Compound & Symmetry & Method & Result & experiment \\
\hline
CaRuO4 & Pbcn, No. 60 & DFT (r2SCAN) & density 4.32 g cm⁻³; decomposition energy ΔE_d (compound minus competing phases) 3 meV/atom; cohesive energy 5.09 eV atom⁻¹ & - \\
Ti3TaIn2 & P4/mmm, No. 123 & r2SCAN+rVV10 & density 8.35 g cm⁻³; decomposition energy ΔE_d (compound minus competing phases) 15 meV/atom; cohesive energy 4.93 eV atom⁻¹; density of states at the Fermi level 0.42 per eV per atom & - \\
VMnP2 & P-3m1 & DFT (r2SCAN) & density 4.94 g cm⁻³; decomposition energy ΔE_d (compound minus competing phases) 1 meV/atom; cohesive energy 4.40 eV atom⁻¹; density of states at the Fermi level 0.36 per eV per atom & - \\
YCo2In & Pmma, No. 51 & DFT (r2SCAN) & density 7.35 g cm⁻³; decomposition energy ΔE_d (compound minus competing phases) 23 meV/atom; cohesive energy 4.29 eV atom⁻¹; density of states at the Fermi level 0.56 per eV per atom & - \\
Sc2Ni2In & Cmmm, No. 65 & DFT (r2SCAN) & density 6.16 g cm⁻³; decomposition energy ΔE_d (compound minus competing phases) 6 meV/atom; cohesive energy 4.49 eV atom⁻¹; density of states at the Fermi level 0.58 per eV per atom & - \\
titanium(III) phosphide (TiP) & F-43m, No. 216 & DFT (r2SCAN) & density 3.08 g cm⁻³; cohesive energy 4.67 eV atom⁻¹; density of states at the Fermi level 0.738 per eV per atom & TiP (phase not stated): density 4.08 g/cm³ (hexagonal) \\
Ba16O15Se & Im-3m, No. 229 & r2SCAN0 & density 5.94 g cm⁻³; decomposition energy ΔE_d (compound minus competing phases) 58 meV/atom & - \\
K3V3O8 & P-3m1 & r2SCAN+U+rVV10 & density 3.32 g cm⁻³; decomposition energy ΔE_d (compound minus competing phases) -23 meV/atom & - \\